Relaxed structures from a DFT study of O on Sb's site at the intrinsic stacking fault on (111) in AlSb (F-43m)

They can include metastable forms, forms that only their symmetry keeps from distorting, and reference structures, such as a clean host or a free molecule. Many lattices were held, and may come from another functional. Learned potentials proposed many of the starting structures, and made any amorphous part.

A periodic cell with the fault and a point defect at one site (96 Al, 1 O and 95 Sb atoms, charge +1), relaxed in r2SCAN:
192
Lattice="13.1117 -7.5701 0 0 15.1401 0 0 0 28.5801" pbc="T T T"
Al 0.28 14.975 0.425
O 0.661 14.748 2.114
Sb 6.541 -3.774 2.643
Sb 10.862 -3.753 2.634
Sb 4.32 0.003 2.618
Sb 8.7 0.002 2.644
Sb 13.098 0.005 2.646
Sb 10.937 3.726 2.621
Sb 2.243 3.807 2.621
Sb 6.545 3.797 2.645
Sb 4.351 7.606 2.644
Sb 8.683 7.613 2.635
Sb 2.16 11.396 2.617
Al 1.904 14.039 3.108
Al 6.499 -1.252 3.541
Al 4.338 10.139 3.542
Al 8.701 -5.022 3.597
Al 10.897 -1.213 3.565
Al 4.39 2.497 3.56
Al 8.707 2.516 3.559
Al 2.177 6.344 3.559
Al 6.501 6.311 3.566
Al 0.035 10.091 3.559
Al 13.109 -4.544 3.721
Al 10.496 6.063 3.719
Sb 2.058 -1.187 5.934
Sb 6.504 -1.238 6.21
Sb 10.885 -1.238 6.234
Sb 4.35 2.54 6.226
Sb 8.717 2.538 6.231
Sb 13.089 2.536 6.226
Sb 2.162 6.326 6.231
Sb 6.516 6.335 6.234
Sb 4.326 10.13 6.21
Sb 8.684 -5.012 6.252
Sb 13.086 -5.039 6.292
Sb 10.908 6.329 6.292
Al 4.243 -2.448 6.994
Al 10.854 -6.265 7.138
Al 8.688 -2.483 7.132
Al 13.078 -2.469 7.145
Al 2.186 1.227 7.088
Al 6.528 1.275 7.125
Al 10.904 1.286 7.133
Al 4.34 5.057 7.133
Al 8.679 5.052 7.144
Al 2.162 8.852 7.125
Al 6.496 8.861 7.132
Al 0.031 12.637 7.088
Sb 4.31 -2.487 9.701
Sb 10.907 -6.296 9.803
Sb 8.709 -2.503 9.798
Sb 13.087 -2.509 9.81
Sb 2.165 1.264 9.766
Sb 6.534 1.273 9.796
Sb 10.907 1.276 9.801
Sb 4.349 5.059 9.801
Sb 8.718 5.063 9.81
Sb 13.101 5.065 9.766
Sb 2.166 8.847 9.796
Sb 6.524 8.851 9.798
Al 13.1 -7.562 10.688
Al 10.895 -3.769 10.699
Al 6.497 -3.749 10.654
Al 4.346 0.005 10.682
Al 8.72 0.018 10.703
Al 13.095 0.02 10.703
Al 2.167 3.786 10.685
Al 6.531 3.792 10.703
Al 10.918 3.803 10.685
Al 4.346 7.582 10.703
Al 8.713 7.591 10.699
Al 2.17 11.377 10.682
Sb 6.532 -3.771 13.349
Sb 13.102 -7.564 13.373
Sb 10.913 -3.778 13.382
Sb 4.36 0.001 13.37
Sb 8.733 0.008 13.385
Sb 13.103 0.005 13.385
Sb 2.173 3.784 13.372
Sb 6.547 3.791 13.385
Sb 10.921 3.796 13.372
Sb 4.36 7.574 13.385
Sb 8.729 7.579 13.382
Sb 2.18 11.365 13.37
Al 10.918 -6.303 14.28
Al 4.361 -2.518 14.287
Al 8.722 -2.521 14.273
Al 13.103 -2.521 14.284
Al 2.178 1.262 14.278
Al 6.543 1.264 14.28
Al 10.919 1.272 14.282
Al 4.358 5.048 14.282
Al 8.735 5.053 14.284
Al 13.108 5.053 14.278
Al 2.177 8.842 14.28
Al 6.544 8.848 14.273
Sb 10.932 -6.312 16.967
Sb 4.383 -2.53 16.976
Sb 8.744 -2.529 16.962
Sb 2.19 1.256 16.965
Sb 6.557 1.258 16.966
Sb 10.93 1.265 16.969
Sb 0.003 5.045 16.972
Sb 4.37 5.043 16.968
Sb 8.744 5.046 16.972
Sb 2.189 8.833 16.966
Sb 6.562 8.832 16.962
Sb 0.008 12.616 16.965
Al 6.572 -3.794 17.878
Al 10.93 -3.79 17.864
Al 0.006 -0.003 17.862
Al 4.376 -0.005 17.864
Al 8.746 -0.004 17.855
Al 2.187 3.777 17.865
Al 6.557 3.781 17.862
Al 10.935 3.788 17.865
Al 0.005 7.572 17.862
Al 4.377 7.569 17.856
Al 8.747 7.57 17.864
Al 2.193 11.354 17.864
Sb 10.944 -3.797 20.545
Sb 0.017 -0.01 20.54
Sb 4.389 -0.014 20.541
Sb 8.757 -0.01 20.531
Sb 2.196 3.767 20.543
Sb 6.565 3.772 20.54
Sb 10.948 3.785 20.543
Sb 0.016 7.568 20.539
Sb 4.387 7.561 20.531
Sb 8.76 7.561 20.545
Sb 2.207 11.347 20.541
Sb 6.597 -3.809 20.561
Al 2.202 -1.271 21.431
Al 6.578 -1.278 21.426
Al 10.944 -1.27 21.422
Al 0.012 2.507 21.442
Al 4.382 2.507 21.437
Al 8.761 2.516 21.414
Al 2.202 6.295 21.414
Al 6.572 6.298 21.423
Al 10.947 6.307 21.442
Al 0.02 10.092 21.436
Al 4.395 10.083 21.426
Al 8.786 -5.072 21.479
Sb 2.213 -1.277 24.11
Sb 6.589 -1.286 24.104
Sb 10.951 -1.275 24.1
Sb 0.024 2.499 24.129
Sb 4.386 2.496 24.12
Sb 8.773 2.513 24.09
Sb 2.211 6.287 24.09
Sb 6.58 6.295 24.101
Sb 10.96 6.301 24.129
Sb 0.033 10.094 24.119
Sb 4.409 10.078 24.104
Sb 8.829 -5.097 24.178
Al 4.4 -2.539 24.994
Al 8.775 -2.55 24.994
Al 2.199 1.234 25.026
Al 6.593 1.245 24.971
Al 10.957 1.25 24.981
Al 0.025 5.032 24.983
Al 4.396 5.027 24.981
Al 8.768 5.034 24.983
Al 2.219 8.809 24.971
Al 6.596 8.817 24.994
Al 0.032 12.62 25.024
Al 11.022 -6.363 25.145
Sb 6.622 1.246 27.644
Sb 2.233 8.784 27.644
Sb 8.781 -2.559 27.673
Sb 4.389 -2.532 27.671
Sb 2.207 1.219 27.714
Sb 10.963 1.248 27.662
Sb 0.019 5.035 27.664
Sb 4.401 5.023 27.662
Sb 8.762 5.038 27.664
Sb 6.607 8.816 27.673
Sb 0.049 12.618 27.711
Sb 11.148 -6.436 27.884
Al 6.575 -3.795 28.543
Al 10.969 -3.845 28.529
Al 4.437 0.012 28.532
Al 8.787 -0.025 28.546
Al 2.203 3.761 28.512
Al 6.584 3.762 28.544
Al 10.957 3.782 28.511
Al 4.416 7.544 28.546
Al 0.035 7.559 28.544
Al 8.815 7.565 28.529
Al 2.21 11.292 28.531

A periodic cell with the fault and a point defect at one site (96 Al, 1 O and 95 Sb atoms, charge +1), relaxed in r2SCAN:
192
Lattice="13.1117 -7.5701 0 0 15.1401 0 0 0 28.5801" pbc="T T T"
Al 4.371 -0.032 0.045
Al 8.729 0 -0.001
Al 6.555 3.772 -0.003
Al 10.892 3.765 0.012
Al 8.742 7.537 0.045
Al 4.384 7.57 0
Al 2.221 11.336 0.012
Al 6.557 11.342 -0.003
Sb 10.862 -3.765 2.633
Sb 2.25 3.805 2.633
Sb 6.558 -3.786 2.668
Sb 4.081 -0.06 2.703
Sb 8.654 0.015 2.672
Sb 6.555 3.784 2.668
Sb 10.967 3.802 2.674
Sb 0.001 7.531 2.664
Sb 9.032 7.509 2.704
Sb 4.459 7.585 2.673
Sb 2.146 11.373 2.674
O 0 14.359 3.198
Al 6.406 -1.248 3.546
Al 6.707 6.322 3.546
Al 0.001 10.047 3.544
Al 10.875 -1.224 3.563
Al 4.386 2.463 3.563
Al 8.757 2.553 3.559
Al 2.238 6.346 3.563
Al 11.472 6.308 3.554
Al 8.727 10.033 3.563
Al 4.356 10.123 3.559
Al 1.641 13.879 3.552
Al 0 3.025 3.738
Sb 8.736 -5.041 6.23
Sb 6.531 -1.253 6.217
Sb 10.914 -1.253 6.233
Sb 4.375 2.529 6.23
Sb 8.746 2.529 6.229
Sb 2.198 6.317 6.233
Sb 6.581 6.317 6.217
Sb 10.977 6.31 6.203
Sb 0 10.105 6.227
Sb 4.366 10.099 6.229
Sb 2.135 13.88 6.202
Sb 0 2.509 6.302
Al 8.721 -2.514 7.112
Al 2.219 1.237 7.133
Al 6.56 1.266 7.122
Al 10.933 1.276 7.126
Al 0 5.084 7.135
Al 4.391 5.056 7.112
Al 8.773 5.06 7.094
Al 2.179 8.846 7.127
Al 6.552 8.836 7.122
Al 10.893 8.808 7.133
Al 4.339 12.63 7.094
Al 0.001 12.618 7.183
Sb 10.929 -6.305 9.801
Sb 4.355 -2.513 9.774
Sb 8.732 -2.518 9.786
Sb 2.182 1.265 9.801
Sb 6.556 1.267 9.793
Sb 10.924 1.265 9.798
Sb 0 5.054 9.804
Sb 4.379 5.052 9.786
Sb 8.756 5.057 9.774
Sb 2.187 8.835 9.798
Sb 6.555 8.837 9.793
Sb 0 12.607 9.839
Al 6.543 -3.775 10.679
Al 10.918 -3.779 10.688
Al 4.372 0.003 10.692
Al 8.74 0.003 10.692
Al 2.193 3.791 10.688
Al 6.569 3.795 10.679
Al 10.919 3.784 10.709
Al 0 7.582 10.698
Al 4.372 7.573 10.692
Al 8.74 7.573 10.692
Al 2.193 11.354 10.709
Al 0 15.139 10.704
Sb 6.551 -3.781 13.368
Sb 10.924 -3.781 13.374
Sb -0.001 0.003 13.387
Sb 4.37 0.001 13.377
Sb 8.74 0.001 13.377
Sb 2.186 3.789 13.374
Sb 6.559 3.789 13.368
Sb 10.921 3.785 13.391
Sb -0.001 7.574 13.382
Sb 4.371 7.571 13.377
Sb 8.74 7.571 13.377
Sb 2.189 11.355 13.391
Al 10.923 -6.305 14.277
Al 4.372 -2.52 14.283
Al 8.736 -2.522 14.273
Al 2.187 1.265 14.277
Al 6.555 1.266 14.272
Al 10.923 1.261 14.282
Al -0.001 5.048 14.274
Al 4.374 5.048 14.273
Al 8.738 5.05 14.282
Al 2.187 8.831 14.282
Al 6.555 8.836 14.272
Al -0.001 12.616 14.281
Sb 10.925 -6.308 16.964
Sb 4.372 -2.523 16.969
Sb 8.739 -2.523 16.961
Sb 2.186 1.262 16.964
Sb 6.556 1.264 16.96
Sb 10.925 1.26 16.968
Sb 0 5.045 16.962
Sb 4.372 5.047 16.961
Sb 8.74 5.047 16.969
Sb 2.186 8.83 16.968
Sb 6.556 8.834 16.96
Sb 0 12.613 16.969
Al 6.556 -3.786 17.857
Al 10.925 -3.784 17.852
Al 0 -0.001 17.851
Al 4.372 0.002 17.855
Al 8.738 0 17.854
Al 2.187 3.786 17.852
Al 6.555 3.785 17.857
Al 10.925 3.783 17.859
Al 0 7.568 17.855
Al 4.373 7.57 17.854
Al 8.739 7.572 17.855
Al 2.187 11.353 17.86
Sb 10.924 -3.785 20.529
Sb 4.372 -0.003 20.533
Sb 8.738 -0.002 20.532
Sb 2.187 3.785 20.529
Sb 6.557 3.783 20.535
Sb 10.923 3.778 20.538
Sb 0 7.566 20.532
Sb 4.374 7.569 20.532
Sb 8.74 7.568 20.533
Sb 2.189 11.348 20.539
Sb 6.555 11.353 20.535
Sb 0 15.135 20.53
Al 6.556 -1.264 21.423
Al 10.923 -1.262 21.415
Al 0 2.521 21.403
Al 4.371 2.521 21.416
Al 8.737 2.518 21.43
Al 2.189 6.308 21.415
Al 6.556 6.306 21.423
Al 10.925 6.305 21.414
Al 0 10.089 21.419
Al 4.375 10.088 21.43
Al 8.741 10.091 21.416
Al 2.186 13.875 21.414
Sb 6.555 -1.266 24.104
Sb 10.921 -1.261 24.095
Sb 0 2.526 24.085
Sb 4.38 2.525 24.098
Sb 8.732 2.514 24.112
Sb 2.191 6.309 24.095
Sb 6.557 6.304 24.103
Sb 10.921 6.298 24.098
Sb 0 10.075 24.102
Sb 4.38 10.084 24.113
Sb 8.732 10.095 24.099
Sb 2.192 13.868 24.098
Al 2.188 1.261 24.949
Al 10.924 8.831 24.949
Al 8.742 -2.523 24.993
Al 6.548 1.249 25.01
Al 10.92 1.257 24.999
Al 4.371 5.047 24.993
Al 8.735 5.037 24.995
Al 0 5.053 24.962
Al 2.193 8.827 24.999
Al 6.564 8.819 25.01
Al 0 12.604 24.958
Al 4.378 12.607 24.996
Sb 0 5.077 27.64
Sb 8.732 -2.522 27.673
Sb 6.535 1.248 27.693
Sb 2.239 1.289 27.658
Sb 10.918 1.254 27.678
Sb 4.38 5.048 27.673
Sb 8.735 5.04 27.673
Sb 2.195 8.825 27.679
Sb 6.578 8.818 27.693
Sb 10.873 8.859 27.658
Sb 0 12.536 27.665
Sb 4.378 12.61 27.673
Al 0 15.125 28.051
Al 10.945 -3.745 28.533
Al 2.168 3.825 28.533
Al 0.001 7.586 28.573

A periodic cell with the fault and a point defect at one site (96 Al, 1 O and 95 Sb atoms, charge +1), relaxed in r2SCAN:
192
Lattice="13.1117 -7.5701 0 0 15.1401 0 0 0 28.5801" pbc="T T T"
Al 0.517 0.298 0.027
Al 3.853 0.299 0.026
Al 2.186 3.186 0.026
Sb 10.932 -3.788 2.649
Sb 8.727 0.012 2.641
Sb 13.108 -0.018 2.641
Sb 6.55 3.782 2.65
Sb 10.944 3.791 2.641
Sb 4.374 7.552 2.641
Sb 8.755 7.583 2.641
Sb 2.185 11.362 2.649
Sb 6.538 11.361 2.641
Sb 0.059 0.034 2.656
Sb 4.311 0.034 2.655
Sb 2.185 3.716 2.655
Al 8.739 -5.034 3.535
Al 10.914 -1.266 3.535
Al 6.533 -1.248 3.5
Al 8.744 2.536 3.535
Al 2.185 6.281 3.5
Al 6.568 6.304 3.535
Al 10.949 6.322 3.5
Al 0.01 10.085 3.535
Al 4.361 10.085 3.535
Al 13.105 -5.043 3.604
Al 4.377 2.527 3.603
Al 2.185 13.871 3.603
Sb 8.735 -5.041 6.21
Sb 6.538 -1.25 6.186
Sb 10.919 -1.259 6.21
Sb 8.748 2.529 6.21
Sb 2.186 6.287 6.186
Sb 6.564 6.312 6.21
Sb 10.946 6.32 6.186
Sb 0.002 10.085 6.21
Sb 4.37 10.085 6.21
Sb 13.106 -5.043 6.262
Sb 4.377 2.527 6.262
Sb 2.186 13.872 6.262
Al 8.727 -2.514 7.091
Al 13.107 -2.512 7.115
Al 2.186 1.262 7.134
Al 6.569 1.261 7.114
Al 10.927 1.262 7.106
Al 13.106 5.037 7.114
Al 4.377 5.058 7.114
Al 8.757 5.056 7.091
Al 2.186 8.815 7.091
Al 6.557 8.832 7.106
Al 10.915 8.831 7.114
Al 4.378 12.607 7.114
Sb 4.376 -2.527 9.787
Sb 8.736 -2.519 9.77
Sb 2.186 1.262 9.803
Sb 6.563 1.26 9.787
Sb 10.927 1.262 9.781
Sb 13.108 5.043 9.787
Sb 0 5.054 9.787
Sb 4.372 5.053 9.787
Sb 8.748 5.051 9.77
Sb 2.186 8.825 9.77
Sb 6.557 8.832 9.781
Sb 10.921 8.83 9.787
Al 6.561 -3.787 10.682
Al 10.922 -3.781 10.672
Al 4.376 -0.002 10.683
Al 8.746 -0.001 10.682
Al 2.186 3.791 10.684
Al 6.562 3.789 10.672
Al 10.924 3.783 10.682
Al 0.001 7.576 10.682
Al 4.372 7.575 10.682
Al 8.738 7.569 10.682
Al 13.108 7.568 10.684
Al 2.187 11.35 10.672
Sb 6.56 -3.786 13.37
Sb 10.925 -3.783 13.363
Sb 4.375 -0.001 13.371
Sb 8.745 -0.001 13.37
Sb 2.186 3.79 13.371
Sb 6.56 3.787 13.363
Sb 10.924 3.784 13.37
Sb 0.001 7.574 13.37
Sb 4.371 7.574 13.37
Sb 8.739 7.569 13.37
Sb 13.109 7.568 13.372
Sb 2.186 11.353 13.363
Al 10.922 -6.306 14.264
Al 8.741 -2.523 14.269
Al 13.109 -2.52 14.264
Al 2.186 1.262 14.259
Al 6.561 1.264 14.264
Al 10.927 1.262 14.271
Al 8.742 5.048 14.269
Al 4.375 5.05 14.264
Al 2.186 8.832 14.269
Al 6.556 8.832 14.271
Al 0 12.612 14.264
Al 4.372 12.613 14.264
Sb 2.186 1.263 16.948
Sb 8.738 -2.52 16.96
Sb 13.107 -2.517 16.955
Sb 6.564 1.264 16.955
Sb 10.927 1.263 16.962
Sb 13.11 5.041 16.955
Sb 4.376 5.054 16.955
Sb 8.746 5.05 16.96
Sb 2.186 8.828 16.96
Sb 6.557 8.833 16.962
Sb 10.92 8.834 16.955
Sb 4.374 12.61 16.955
Al 10.923 -3.782 17.842
Al 4.375 -0.001 17.825
Al 2.186 3.791 17.826
Al 6.56 3.788 17.842
Al 13.109 7.569 17.826
Al 2.186 11.352 17.842
Al 6.559 -3.787 17.858
Al 8.746 0.001 17.859
Al 10.925 3.783 17.859
Al -0.001 7.574 17.858
Al 4.373 7.575 17.859
Al 8.738 7.571 17.859
Sb 6.562 -3.79 20.541
Sb 10.909 -3.775 20.524
Sb 4.382 -0.006 20.505
Sb 8.749 -0.002 20.541
Sb 13.11 0.009 20.541
Sb 2.185 3.799 20.505
Sb 6.572 3.795 20.523
Sb 10.919 3.78 20.541
Sb 4.372 7.579 20.541
Sb 8.733 7.568 20.541
Sb 13.1 7.564 20.506
Sb 2.185 11.336 20.524
Al 13.105 -5.042 21.349
Al 4.376 2.528 21.349
Al 2.185 13.872 21.349
Al 6.563 -1.265 21.418
Al 10.936 -1.26 21.443
Al 8.737 2.515 21.443
Al 13.106 2.532 21.443
Al 2.185 6.318 21.419
Al 6.546 6.31 21.443
Al 10.919 6.305 21.419
Al 4.376 10.102 21.443
Al 8.745 10.085 21.443
Sb 13.052 -5.012 24.051
Sb 6.563 -1.266 24.097
Sb 10.939 -1.266 24.129
Sb 8.729 2.514 24.129
Sb 13.108 2.538 24.129
Sb 4.429 2.558 24.051
Sb 2.184 6.318 24.098
Sb 6.541 6.304 24.129
Sb 10.918 6.304 24.098
Sb 4.372 10.108 24.129
Sb 8.751 10.084 24.129
Sb 2.185 13.81 24.051
Al 2.185 1.262 24.371
Al 4.391 -2.506 25.027
Al 8.746 -2.526 25.006
Al 6.551 1.235 25.028
Al 10.926 1.262 25.02
Al 8.735 5.044 25.006
Al 0.024 5.056 25.028
Al 4.344 5.056 25.028
Al 13.09 5.065 25.028
Al 2.185 8.839 25.006
Al 6.555 8.832 25.019
Al 10.93 8.806 25.028
Sb 11.162 -6.306 27.698
Sb 8.718 -2.51 27.675
Sb 4.25 -2.32 27.697
Sb 6.319 1.264 27.697
Sb 10.926 1.262 27.692
Sb 0.116 4.841 27.698
Sb 4.254 4.841 27.698
Sb 8.764 5.06 27.675
Sb 2.185 8.805 27.675
Sb 6.555 8.831 27.692
Sb 0.119 12.82 27.697
O 2.184 1.26 28.373
Al 10.923 -3.783 28.551
Al 6.473 -3.706 28.553
Al 8.631 0.032 28.553
Al 6.559 3.787 28.552
Al 11.008 3.864 28.553
Al 0.027 7.459 28.553
Al 4.343 7.459 28.553
Al 8.851 7.602 28.553
Al 2.185 11.351 28.55

A periodic cell with the fault and a point defect at one site (96 Al, 1 O and 95 Sb atoms, charge +1), relaxed in r2SCAN:
192
Lattice="13.1117 -7.5701 0 0 15.1401 0 0 0 28.5801" pbc="T T T"
Al 10.939 -3.767 -0.003
Al 10.88 3.697 0.003
Al 8.641 7.574 0.003
Al 2.207 11.357 -0.003
Al 12.57 7.258 0.196
Sb 4.235 0.07 2.437
Sb 2.178 3.633 2.438
Sb 8.686 -0.014 2.647
Sb 13.08 -0.05 2.639
Sb 4.331 7.53 2.647
Sb 6.497 11.353 2.639
Sb 10.888 -3.796 2.66
Sb 10.892 3.74 2.67
Sb 6.522 3.766 2.65
Sb 13.059 7.54 2.742
Sb 8.685 7.563 2.67
Sb 2.156 11.328 2.66
Al 6.438 -1.233 3.434
Al 2.151 6.192 3.434
Al 13.092 -5.034 3.522
Al 10.878 -1.274 3.549
Al 4.329 2.5 3.54
Al 13.088 2.479 3.547
Al 4.336 10.058 3.549
Al 8.691 10.096 3.547
Al 2.187 13.855 3.522
Al 8.693 2.5 3.562
Al 6.511 6.279 3.562
Al 10.836 6.256 3.582
Sb 6.485 -1.254 6.139
Sb 2.156 6.243 6.139
Sb 13.096 -5.059 6.2
Sb 10.892 -1.273 6.22
Sb 4.343 2.508 6.212
Sb 8.712 2.505 6.234
Sb 13.09 2.495 6.218
Sb 6.525 6.293 6.234
Sb 10.892 6.289 6.246
Sb 4.343 10.069 6.22
Sb 8.705 10.089 6.218
Sb 2.166 13.872 6.2
Al 8.68 -2.514 7.077
Al 13.084 -2.538 7.104
Al 2.164 1.25 7.113
Al 6.522 1.242 7.11
Al 10.901 1.247 7.125
Al 4.336 5.028 7.11
Al 8.703 5.025 7.135
Al 13.097 5.026 7.102
Al 2.163 8.775 7.077
Al 6.529 8.817 7.125
Al 10.901 8.83 7.102
Al 4.344 12.601 7.104
Sb 8.71 -2.521 9.763
Sb 13.097 -2.531 9.781
Sb 6.537 1.249 9.788
Sb 2.17 1.253 9.788
Sb 10.912 1.252 9.8
Sb 4.35 5.037 9.788
Sb 8.724 5.037 9.806
Sb 13.101 5.038 9.78
Sb 2.171 8.804 9.763
Sb 6.54 8.825 9.8
Sb 10.913 8.827 9.78
Sb 4.356 12.608 9.781
Al 10.902 -3.784 10.671
Al 4.354 -0.011 10.692
Al 8.723 -0.009 10.696
Al 13.102 -0.01 10.694
Al 2.168 3.777 10.693
Al 6.535 3.773 10.692
Al 10.917 3.778 10.695
Al 4.354 7.559 10.696
Al 8.73 7.566 10.695
Al 13.098 7.563 10.686
Al 2.174 11.335 10.671
Al 6.542 11.352 10.694
Sb 6.558 -3.78 13.386
Sb 10.924 -3.784 13.367
Sb 4.367 -0.003 13.383
Sb 8.737 -0.005 13.387
Sb 2.181 3.784 13.383
Sb 6.549 3.782 13.383
Sb 10.928 3.787 13.385
Sb 0.005 7.57 13.386
Sb 4.364 7.57 13.387
Sb 8.744 7.571 13.385
Sb 13.11 7.569 13.377
Sb 2.185 11.352 13.367
Al 10.931 -6.303 14.284
Al 8.749 -2.528 14.298
Al 13.108 -2.526 14.285
Al 2.183 1.261 14.283
Al 6.552 1.259 14.29
Al 10.927 1.261 14.279
Al 4.366 5.045 14.29
Al 8.737 5.044 14.284
Al 2.185 8.842 14.298
Al 6.555 8.833 14.279
Al 0.007 12.618 14.284
Al 4.366 12.615 14.285
Sb 10.948 -6.3 16.98
Sb 4.385 -2.515 16.979
Sb 8.777 -2.53 16.995
Sb 2.198 1.269 16.975
Sb 6.565 1.263 16.983
Sb 10.938 1.268 16.968
Sb 8.744 5.048 16.977
Sb 0.014 5.055 16.98
Sb 4.376 5.054 16.983
Sb 6.567 8.839 16.968
Sb 2.197 8.866 16.995
Sb 0.017 12.631 16.98
Al 6.575 -3.778 17.866
Al 10.967 -3.791 17.915
Al 0.021 0.012 17.883
Al 4.377 0.005 17.878
Al 8.758 0.002 17.866
Al 2.193 3.788 17.878
Al 6.558 3.786 17.883
Al 10.941 3.794 17.856
Al 0.015 7.584 17.867
Al 4.38 7.584 17.866
Al 8.756 7.578 17.856
Al 2.2 11.394 17.915
Sb 6.586 -3.774 20.545
Sb 8.77 0.004 20.544
Sb 10.952 3.799 20.532
Sb 0.025 7.591 20.545
Sb 4.388 7.593 20.544
Sb 8.765 7.585 20.532
Sb 11.004 -3.802 20.616
Sb 0.031 0.018 20.576
Sb 4.39 0.011 20.566
Sb 2.204 3.796 20.566
Sb 6.561 3.788 20.571
Sb 2.209 11.431 20.616
Al 8.774 -5.035 21.434
Al 6.583 -1.252 21.437
Al 10.96 -1.254 21.436
Al 8.77 2.533 21.417
Al 2.208 6.327 21.437
Al 6.579 6.329 21.417
Al 10.947 6.32 21.421
Al 0.026 10.117 21.434
Al 4.394 10.119 21.436
Al 4.368 2.522 21.466
Al 2.209 -1.173 21.561
Al 0.089 2.5 21.561
Sb 8.788 -5.028 24.113
Sb 6.571 -1.246 24.113
Sb 10.959 -1.25 24.113
Sb 8.797 2.542 24.093
Sb 2.206 6.313 24.113
Sb 6.599 6.348 24.093
Sb 10.946 6.32 24.1
Sb 0.039 10.125 24.113
Sb 4.397 10.116 24.113
Sb 4.406 2.544 24.168
Sb 2.225 -1.09 24.309
Sb 0.168 2.472 24.309
Al 10.979 -6.304 24.98
Al 4.377 -2.506 25.008
Al 8.763 -2.501 24.988
Al 6.618 1.291 24.971
Al 10.968 1.275 24.997
Al 0.018 5.043 25.008
Al 4.427 5.086 24.972
Al 8.762 5.059 24.988
Al 2.216 8.839 24.988
Al 6.588 8.861 24.997
Al 0.031 12.66 24.98
Al 2.409 1.391 25.549
O 2.762 1.594 27.439
Sb 6.51 1.295 27.636
Sb 4.374 4.99 27.636
Sb 8.725 -2.54 27.663
Sb 4.264 -2.31 27.666
Sb 10.92 1.166 27.67
Sb 0.132 4.848 27.666
Sb 13.085 4.951 27.658
Sb 8.75 5.052 27.666
Sb 2.162 8.827 27.663
Sb 6.469 8.874 27.67
Sb 10.83 8.857 27.658
Al 4.049 0.412 28.266
Al 2.379 3.299 28.266
Al 6.466 -3.693 28.554
Al 8.676 -0.027 28.562
Al 6.575 3.797 28.553
Al 0.035 7.446 28.554
Al 4.314 7.527 28.562
